Q: What does r²SCAN+rVV10 on rescaled PBEsol geometries give for atomic P_ads on the (111) face of Cu (Fm-3m, no. 225) (unreconstructed, with the A step (close-packed, with a square microfacet), on the vicinal (557) surface with terraces 12.4 Å wide, one P per 7.6 Å of step, with P at the step, bonded to 2 Cu of the step's foot, 2 Cu of the step's edge and 1 Cu of the terrace) (remark: not checked against measurements)?
A: The energy relative to the most stable terrace site is -0.95 eV.